Task: estimate the r2SCAN+rVV10 result for a surface Ni atom (bonded to 6 Al and 4 Ni, and to Cl of the adsorbate; 0.1 Å below the adsorbate-free surface's top heavy atom) beside reacted SiH3Cl (split into SiH3 (on Ni) and Cl (on Al and Ni)) on bare NiAl(110) (coverage 1.08 per nm²) (remark: other products may be lower).
Answer: shortest Ni–Al bond length 2.41 Å, longest Ni–Al bond length 2.57 Å, shortest Ni–Ni bond length 2.77 Å, maximum Ni–Ni bond length 2.99 Å and interatomic distance of the Ni-Cl bond (substrate to adsorbate) 2.39 Å